DFT results

Within HSE, a defect pair of a nitrogen atom occupying a carbon lattice site and antisite carbon on the silicon sublattice (N_C–C_Si) in 4H-silicon carbide (ground-state configuration in each charge state) (remark: not checked against measurements) is found to have a lowest principal value of the elastic dipole (positive if it expands the crystal) (charge -1, Fermi level at the valence band top) of -18.9 eV, a middle principal value of the elastic dipole (positive if it expands the crystal) (charge -1, Fermi level at the valence band top) of -16.5 eV and a highest principal value of the elastic dipole (positive if it expands the crystal) (charge -1, Fermi level at the valence band top) of 4.7 eV. Within HSE, C on Si's site next to interstitial Li in alpha-quartz SiO2 in P3221 (in its lowest form at each charge) (remark: the supercell may bias an open shell's anisotropy; not checked against measurements) is found to have a lowest principal value of the elastic dipole (positive if it expands the crystal) (charge 0) of -6.2 eV, a middle principal value of the elastic dipole (positive if it expands the crystal) (charge 0) of -4.3 eV and a highest principal value of the elastic dipole (positive if it expands the crystal) (charge 0) of 10.4 eV. Within r²SCAN, a defect pair of a sulfur atom occupying an oxygen lattice site and an indium atom occupying a hafnium lattice site (S_O–In_Hf) in monoclinic hafnia in P2_1/c (ground-state configuration in each charge state) (remark: not checked against measurements) is found to have a lowest principal value of the elastic dipole (positive if it expands the crystal) (charge +3, Fermi level at the valence band top) of 9.4 eV, a middle principal value of the elastic dipole (positive if it expands the crystal) (charge +3, Fermi level at the valence band top) of 19.5 eV and a highest principal value of the elastic dipole (positive if it expands the crystal) (charge +3, Fermi level at the valence band top) of 29.8 eV. A defect pair of a nitrogen atom occupying an oxygen lattice site and a magnesium atom occupying an aluminum lattice site (N_O–Mg_Al) in θ-aluminum oxide (ground-state configuration in each charge state) was studied in HSE (remark: not checked against measurements), where its lowest principal value of the elastic dipole (positive if it expands the crystal) (charge 0) equals -5.1 eV, its middle principal value of the elastic dipole (positive if it expands the crystal) (charge 0) equals 13.8 eV and its highest principal value of the elastic dipole (positive if it expands the crystal) (charge 0) equals 17.6 eV.